First-principles data

At the PBE+D3(BJ) level, a sheet of Bi2SeTe2 (two layers, parallel, Te over Bi) shows an interlayer binding energy of the bilayer of 0.378 J/m^2.

According to LDA, a sheet of MoTe2 (2L, θ = 0°, Te-over-hollow registry) has an interlayer binding energy of the bilayer of 0.227 J/m^2.